Mg2ScIn3 in Cmmm was studied in LDA, where its electronic DOS in a window of about ±0.2 eV centered on the Fermi energy equals 0.457 states/eV per atom. ZrSn3SSe7 in Cm, #8 was studied in r²SCAN+rVV10 (remark: doubtful: the gap is so narrow that the bands may be crossed or inverted), where its theoretical energy gap equals 0.08 eV. ordered GaTe0.5S0.5 in P4/mmm, #123 (at p = 3 GPa) was studied in LDA, where its cell volume per atom equals 20.1 Å^3/atom. Within r2SCAN, Mo2FePt9 in P4/mmm, #123 (with the lattice vectors of Cr2FePt9) is found to have an electronic DOS in a window of about ±0.4 eV centered on the Fermi energy of 0.923 states/eV per atom, a spin polarization around the Fermi energy of 4.60 %, a Hill-averaged shear modulus GH of 99.86 GPa, a VRH Young's modulus of 269.3 GPa, a C11 of 388.3 GPa and a C12 of 268.4 GPa.